Task: estimate the DFT (PBE) result for the (001) surface plane of galena (lead(II) sulfide) (Fm3̄m) (thickness t = 12.0 Å).
Answer: surface energy γ 0.14 J m-2

Task: estimate the DFT (LDA) result for the (100) surface of In3Ga2As5 (Imm2) (8.4 Å film) (remark: doubtful: it includes the strain energy of another functional's geometry).
Answer: surface energy γ 0.67 J m-2

Task: estimate the PBE+D3 result for the (001) surface of clinopyroxene MgGeO3 (C2/c) (10.2 Å film) (remark: doubtful: it includes the strain energy of another functional's geometry).
Answer: surface energy γ 1.30 J m-2

Q: What does DFT (PBE) give for Al₂NP(101̄0) surface (R3̄m) (thickness t = 5.5 Å)?
A: The surface energy γ is 0.31 J m-2.

Q: What does AM05 give for the (11-20) surface of TlPb (R-3m) (10.3 Å film) (remark: doubtful: it includes the strain energy of another functional's geometry)?
A: The surface energy γ is 0.36 J m-2.

Task: estimate the DFT (r2SCAN) result for Pb₃SSe₂(112̄0) surface (P3̄m1) (thickness t = 8.7 Å) (remark: doubtful: it includes the strain energy of another functional's geometry).
Answer: surface energy γ 0.32 J m-2

Task: estimate the DFT (PBEsol) result for HfMoN₂(112̄0) surface (P6̄m2) (thickness t = 7.2 Å).
Answer: surface energy γ 1.54 J m-2

Q: What does MACE-MPA-0 (machine-learned potential) give for the (11-20) surface of InGaZnO4 (R3m) (8.4 Å film)?
A: The surface energy γ is 1.01 J m-2.

Task: estimate the MACE-MPA-0+D3(BJ) (machine-learned potential) result for indium monoselenide(001) surface (Pnnm) (thickness t = 6.2 Å).
Answer: surface energy γ 0.65 J m-2

Q: What does BLYP give for L10 NiCu(110) surface (thickness t = 7.1 Å)?
A: The surface energy γ is 1.58 J m-2.

Experiment gives Cr (bcc, Im-3m) a mean surface energy of 2.2 J/m².
Task: estimate the optB88-vdW result for bcc chromium(110) surface (thickness t = 8.0 Å) (remark: doubtful: it includes the strain energy of another functional's geometry).
Answer: surface energy γ 3.41 J m-2

Q: What does PBE+rVV10L give for the (010) surface plane of scotlandite (lead sulfite) (thickness t = 8.1 Å) (remark: doubtful: it includes the strain energy of another functional's geometry)?
A: The surface energy γ is 0.53 J m-2.